| Crystal | Case | Method | Remark | Common logarithm of the rate constant of the back reaction in s⁻¹ per site, at 300 °C and unit coverages |
|---|---|---|---|---|
| formation of MoI* and NH2* from Mo(NH2)I* on the Mo/N-terminated (001) facet of β-phase Mo2N | - | harmonic transition-state theory on RPBE//rev-vdW-DF2 | - | 10.7 |
| CH3OH* → CH2OH* + H* on Mo(110) precovered with 10.7 F/nm² | surface cell area 1.12 nm² | harmonic transition-state theory on r2SCAN+rVV10//rev-vdW-DF2 | the same calculation in rev-vdW-DF2 missed its lab check on clean surfaces' barriers; the layer rearranges into a higher form than its reference, and a lower one may exist; the layer has a lower arrangement that the search missed; the barrier may be too high, as the path starts above the reactants' lowest state; counts from the reactant's rearranged layer; the top may be too high, as its layer is in a higher form than the reactant's | 5.0 |